Q: What does GGA-PBEsol give for a (110) slab of TiAu₂ (#139) (12.1 Å film)?
A: The surface energy γ is 1.4 J m⁻².

Q: What does PET-OMat-S (machine-learned potential) give for a (100) slab of ordered Hf₀.₅Zr₀.₅Se₂ (#119) (10.5 Å film)?
A: The surface energy γ is 0.2 J m⁻².

Q: What does PET-OMat-S+D3(BJ) (machine-learned potential) give for a (001) slab of WMo₂Si₆ (#21) (19.7 Å film)?
A: The surface energy γ is 2.4 J m⁻².

Q: What does LDA give for a (100) slab of beta-Ga₂O₃ (5.9 Å film)?
A: The surface energy γ is 0.7 J m⁻².

Task: estimate the optB88-vdW result for a (112̄0) slab of CuPt-ordered GaAs₀.₅Sb₀.₅ (#160) (4.2 Å film) (remark: doubtful: it includes the strain energy of another functional's geometry).
Answer: surface energy γ 0.5 J m⁻²

Task: estimate the WC result for the (001) surface of CrB-type CaSi (Cmcm) (11.7 Å film) (remark: doubtful: it includes the strain energy of another functional's geometry).
Answer: surface energy γ 0.9 J m⁻²

Task: estimate the GGA-PBE result for a (100) slab of BiInO₃ (#62) (6.1 Å film).
Answer: surface energy γ 0.6 J m⁻²

Task: estimate the SevenNet-0+D3(BJ) (machine-learned potential) result for the (0001) surface of corundum-type In2O3 (R-3c) (4.9 Å film).
Answer: surface energy γ 1.3 J m⁻²

Task: estimate the r²SCAN result for a (110) slab of chalcopyrite MgSiAs₂ (10.5 Å film).
Answer: surface energy γ 0.7 J m⁻²

Q: What does r²SCAN give for the (111) surface of antifluorite Na2S (Fm-3m) (11.3 Å film)?
A: The surface energy γ is 0.3 J m⁻².

Task: estimate the PET-OMAD-S (machine-learned potential) result for a (101̄0) slab of wurtzite AlSb (11.3 Å film).
Answer: surface energy γ 0.5 J m⁻²

Task: estimate the PET-OMat-S (machine-learned potential) result for a (100) slab of CsVAs₂Te₇ (#5) (10.6 Å film).
Answer: surface energy γ 0.2 J m⁻²

Task: estimate the EAM (force field) result for the (110) surface of FeCoPd (I4mm) (5.8 Å film).
Answer: surface energy γ 1.8 J m⁻²

Task: estimate the PW91 result for a (100) slab of Co₃Ag (#139) (7.4 Å film) (remark: doubtful: it includes the strain energy of another functional's geometry).
Answer: surface energy γ 1.9 J m⁻²

Q: What does GGA-PBE give for a (010) slab of PtPd₂Hg (#12) (7.3 Å film)?
A: The surface energy γ is 1.2 J m⁻².

Task: estimate the GGA-PBEsol result for a (001) slab of PbWS₄ (#88) (11.6 Å film).
Answer: surface energy γ 0.1 J m⁻²

Task: estimate the MACE-MPA-0 (machine-learned potential) result for the (010) surface of Ni3In2Sb2 (Cm) (10.2 Å film).
Answer: surface energy γ 0.9 J m⁻²

Task: estimate the GGA-PBE result for a (110) slab of bcc Nb (18.7 Å film).
Answer: surface energy γ 2.1 J m⁻²
In experiments on Nb (Im-3m), the mean surface energy is 2.1 J/m² (high temperature, printed temperature unit doubtful).

Task: estimate the GGA-PBE result for the (10-10) surface of TiCoSi (P-62m) (20.9 Å film).
Answer: surface energy γ 2.8 J m⁻²

Task: estimate the MACE-MPA-0 (machine-learned potential) result for the (100) surface of InAl2P3 (Cmc21) (12.0 Å film).
Answer: surface energy γ 0.7 J m⁻²

Task: estimate the r²SCAN result for the (100) surface of TaVN2 (Imm2) (4.3 Å film) (remark: doubtful: it includes the strain energy of another functional's geometry).
Answer: surface energy γ 3.5 J m⁻²

Q: What does PBE+D3(BJ) give for a (101̄0) slab of dhcp Al (4.9 Å film)?
A: The surface energy γ is 1.2 J m⁻².
Measurements on Al (fcc, Fm-3m) find a mean surface energy of 1.169 J/m² (polycrystal, ultrasonic measurement).

Q: What does optB86b-vdW give for a (111) slab of fluorite-type CoSi₂ (#225) (12.4 Å film) (remark: doubtful: it includes the strain energy of another functional's geometry)?
A: The surface energy γ is 1.7 J m⁻².

Q: What does PET-MAD-S 1.6 (machine-learned potential) give for a (112̄0) slab of In₂AlP₂As (#156) (8.3 Å film)?
A: The surface energy γ is 0.7 J m⁻².

Q: What does GGA-PBE give for the (110) surface of SiTe2 (I-42d) (11.1 Å film) (remark: doubtful: it includes the strain energy of another functional's geometry)?
A: The surface energy γ is 0.4 J m⁻².

Q: What does optB88-vdW give for the (11-20) surface of GaAlB2N4 (P3m1) (4.3 Å film) (remark: doubtful: it includes the strain energy of another functional's geometry)?
A: The surface energy γ is 1.4 J m⁻².

Task: estimate the PET-MAD-S 1.6 (machine-learned potential) result for a (112̄0) slab of ordered ZnS₀.₅Te₀.₅ (#160) (8.1 Å film).
Answer: surface energy γ 0.3 J m⁻²

Task: estimate the PET-OMat-S (machine-learned potential) result for the (001) surface of In (Im-3m) (11.2 Å film).
Answer: surface energy γ 0.4 J m⁻²
When In (I4/mmm) is measured, the mean surface energy is 0.63 J/m² (generally measured just below melting point).

Task: estimate the PET-OMAD-S (machine-learned potential) result for a (112̄0) slab of CaAgGaSb₂ (#156) (4.5 Å film).
Answer: surface energy γ 0.4 J m⁻²

Q: What does r²SCAN+rVV10 give for a (001) slab of ordered SrHf₀.₅Zr₀.₅O₃ (#14) (5.9 Å film) (remark: doubtful: it includes the strain energy of another functional's geometry)?
A: The surface energy γ is 1.4 J m⁻².

Task: estimate the PET-OMat-S (machine-learned potential) result for a (101) slab of Hf₂Ga (#140) (6.2 Å film).
Answer: surface energy γ 1.8 J m⁻²

Task: estimate the rSCAN result for a (110) slab of In₂Si₂O₇ (#12) (15.7 Å film) (remark: doubtful: it includes the strain energy of another functional's geometry).
Answer: surface energy γ 1.1 J m⁻²